Within PET-OMat-S (machine-learned potential), a substitutional Pb impurity at the Al site in Zr2ZnAl [I4/mmm, tetragonal] (1/8 substitution) is found to have a ΔE_sub of 0.7 eV.